Computed values

With DFT-PBEsol, we obtain for the neutral H interstitial in VHf3C2As2 in P3m1, #156 (32-atom cell, from the pure elements) a formation enthalpy of 0.34 eV.

With hybrid DFT (HSE06), we obtain for neutral Cs on the Na site in VNaCs2O4 in P21/m, #11 (32-atom cell, from the pure elements) (remark: doubtful: it includes the strain energy of another functional's geometry) a formation enthalpy of 1.07 eV.

With DFT (r2SCAN), we obtain for neutral Ti on the Ir site in Zn2Ir4TiHf in P4/mmm, #123 (32-atom cell, from the pure elements) a formation enthalpy of 1.66 eV.

Calculations on a neutral vacancy on the N sublattice in AgBa6N in R-3, #148 (32-atom cell, from the pure elements) with DFT-PBEsol yield a formation enthalpy of 1.37 eV.